DFT results

Formula & System & Functional & Remark & Result \\
\hline
aqueous cleavage of the Si-Si bond of Si(OH)-Si at a corner of a ten-atom cage cut from silicon and capped with H, as on a (111) face (a cluster model of silicon) by F⁻ & 3 additional explicit water molecules, 1 M etchant, associative mechanism & ωB97M-V/SMD//B3LYP-D4 & this method missed its lab check; no saddle was found, so a constrained structure stands in for it & ΔE‡_elec (separated reactants → TS2, Si–Si bond rupture) -15.4 kJ/mol \\
Si–H oxidation in Si(GeH₃)(SiH₃)₂–H (SiGe model cluster) by HO₂⁻(aq) & 3 additional explicit water molecules, 1 M etchant, stepwise oxidation & ωB97M-V/SMD//B3LYP-D4 & this method missed its lab check; probably too high, as this functional overestimates saddles with a long O-O bond & electronic energy of the second transition state relative to the separated reactants (H-O forms, Si-H breaks and O-O breaks) 45.3 kJ/mol \\
F⁻-mediated splitting of SiH(GeH₃)(SiH₃)-GeH₃ (SiGe model cluster) at its Si–Ge bond under aqueous conditions & 3 additional explicit water molecules, 1 M etchant, associative mechanism & ωB97M-V/SMD//B3LYP-D4 & this method missed its lab check; no saddle was found, so a constrained structure stands in for it & electronic energy of the second transition state (Si–Ge bond breaking) with respect to the isolated reactants 20.4 kJ/mol \\
the aqueous cleavage of the Si-Si bond of SiF-Si under the dimer of a nine-atom cage cut from Si(100) and capped with H (a cluster model of silicon) by HF2⁻ & 3 further explicit waters, etchant at 1 mol/L, associative path & ωB97M-V/SMD//B3LYP-D4 & this method missed its lab check; no saddle was found, so a constrained structure stands in for it & ΔE‡_elec (separated reactants → TS2, Si–Si bond rupture) 2.4 kJ/mol; electronic energy of the third transition state relative to the separated reactants (Si-F forms and H transfer) 14.9 kJ/mol \\
aqueous cleavage of the In-O bond of In(OH)2(H2O)-OGa(OH)2(H2O) (a cluster model of an oxide of In, Ga, Zn or Sn, such as IGZO or ITO) by oxalic acid & 3 additional explicit water molecules, 1 M etchant, pathway in which the metal first binds the incoming group & ωB97M-V/SMD//B3LYP-D4 & this method missed its lab check; no saddle was found, so a constrained structure stands in for it; includes the metal's uptake of water; the metal may hold too few waters; forms with a further bridge, which can be much lower, were left out & second-transition-state electronic energy ΔE measured from the isolated reactants (In–O bond making) -113.7 kJ/mol \\
the aqueous oxidation of the Si-C bond of Si(OH)3-CH2SiH3 (a cluster model of SiC or SiCO) by peracetic acid & 3 further explicit waters, etchant at 1 mol/L, multistep oxidation & ωB97M-V/SMD//B3LYP-D4 & this method missed its lab check; probably too high, as this functional overestimates saddles with a long O-O bond & electronic energy of the second transition state relative to the separated reactants (C-O forms, Si-C breaks, O-O breaks and 3 H transfers) 89.2 kJ/mol \\
Hf-N bond breaking by aqueous H₃PO₄ etchant on surface-oxidized Hf nitride (surface cluster model Hf(OH)₃-NHHf(OH)₃) & 3 additional explicit water molecules, 1 M etchant, pathway in which the metal first binds the incoming group & ωB97M-V/SMD//B3LYP-D4 & this method missed its lab check; no saddle was found, so a constrained structure stands in for it; includes the metal's uptake of water; the metal may hold too few waters; forms with a further bridge, which can be much lower, were left out & electronic energy of the second transition state (Hf–N bond breaking) with respect to the isolated reactants -226.2 kJ/mol \\